Computed values

* Bi₆S₄Se₂Te₃ [Cm, no. 8]: revM11 calculated smallest direct gap 4.892 eV